Compound; Method; Band offset CBM(top layer) − CBM(bottom layer) [eV]
GeI₂/BiTeBr van der Waals heterostructure; r2SCAN+rVV10 with HSE06 band edges; 2.096